formula; space group; case; functional; remark; result
2H-TaSe2; P63/mmc; O substituting for Se, 1 in 16; r2SCAN+D3(BJ); doubtful: the cells may differ in a second way, such as a distortion that only some of them made, so their differences needn't come from the stated change; electronic DOS in a window of about ±0.4 eV centered on the Fermi energy 0.573 states/eV per atom
Ga2S3; I41md; Co substituting for Ga, 1 in 16; r2SCAN+rVV10; doubtful; substitution energy 2.1 eV